[r2SCAN, from the Fermi surface] Ba3TaO6 (C2/m): average plasma frequency = 0.78 eV
[DD-r2SCANH with spin-orbit coupling] Ag2GaAlS4 (I-4, no. 82): computed band-gap energy = 3.22 eV
[an independent-particle absorption spectrum (r2SCAN, shifted to HSE06's gap)] Ca2Sn3O8 (C2/m): computed offset of the absorption edge above Eg = 0.39 eV, Δn at 589 nm = 0.045, refractive index at 589 nm = 1.84
[r2SCAN meta-GGA] CdZnGe2P4 (I-4, no. 82), (101) surface: γ_surf = 0.79 J/m2